Simulation summary

Within r2SCAN+rVV10, rock-salt CuCl is found to have a modulus of elasticity in shear of 12 GPa and a tensile modulus of 33 GPa. Measurements on CuCl (F-43m) find a shear modulus of 8.9 GPa and a Young's modulus of 24.8 GPa.

Within DFT-PBE, EuMgZn [#62] is found to have a ΔEf of -0.22 eV/atom.